DFT results

rhombohedral NaRhSe2 in No. 166 by r2SCAN+rVV10 → bulk modulus K 63 GPa
orthorhombic Zr5Sb3 in No. 62 by r2SCAN+rVV10 → bulk modulus K 117 GPa